Simulation summary

PBE gives the Cr-Al-Sn compound Cr$_2$Al$_5$Sn (C2/m, No. 12) a largest atomic spin magnetic moment of 1.960 μ_B.